Q: What does PET-OMat-S (machine-learned potential) give for orthorhombic ordered Ge0.5Si3.5C in Imm2, #44 (+2.25% shear strain between [010] and [001])?
A: The energy difference ΔE with respect to the unstrained lattice is 2.377 meV atom⁻¹ and the shear stress τ is 2.157 GPa.